DFT results

When SrBiAuSe3 (space group P21/m) is calculated with r²SCAN+rVV10, the E_form is -0.93 eV atom⁻¹.
When tetragonal Ag2In2NiPdZr2 (space group #115) is calculated with r²SCAN, the E_form is -0.36 eV atom⁻¹.
When YCrFe11 (space group Imm2) is calculated with r²SCAN, the E_form is 0.02 eV atom⁻¹.
We ran r²SCAN on tetragonal AlAu3Ba2Ga4 (space group #115) and found that its E_form is -0.58 eV atom⁻¹.
We ran r²SCAN on Y2NbNi9 (space group P4/mmm) and found that its E_form is -0.21 eV atom⁻¹.
We ran r²SCAN on Ru3S8 (space group R-3) and found that its E_form is -0.49 eV atom⁻¹.
We ran r²SCAN on Ca3Ni2As3 (space group Cmcm) and found that its E_form is -0.95 eV atom⁻¹.
When KTiI3 (space group P1) is calculated with r²SCAN+U+rVV10, the E_form is -1.26 eV atom⁻¹.